DFT results

With r²SCAN+rVV10, we obtain for RbTaSe3 (space group Cmc21) a calculated density of 5.89 g/cm3, a decomposition energy ΔE_d (compound minus competing phases) of -20 meV per atom and a cohesive energy of the solid of 4.59 eV/atom.